{"formula": "β-Si3N4(0001) with 6.0 NH2 and 6.0 NH per nm², after adsorbing 5.3 HCl per nm²", "case": "1.50 nm² cell", "xc": "r2SCAN+rVV10", "energy of the highest occupied electronic state in the slab's upper half, with the vacuum level at zero [eV]": -5.72, "vacuum-referenced CBM projected on the upper half of the slab [eV]": -0.85}